Calculated properties

formula; space group; method; electronic permittivity by r2SCAN; expt.
BeZnGe₂N₄; I-4; r2SCAN meta-GGA; 5.27; -
Rb3Nb(O2)4; I-42m; r2SCAN meta-GGA; 2.67; -
UCd₂O₅; C2/c; r2SCAN meta-GGA; 4.48; -
CuPt-ordered GaInP₂; -; r2SCAN meta-GGA; 9.70; -
PbSe; Cmcm; r2SCAN meta-GGA; 15.14; PbSe (Fm-3m): electronic permittivity 22.9 (low temperature)
MgCaSrSi₂O₇; P2₁; r2SCAN meta-GGA; 2.74; -
WSrN₃; P1; r2SCAN meta-GGA; 7.25; -
Al₁₆C₈TeS₇; I-4; r2SCAN meta-GGA; 6.29; -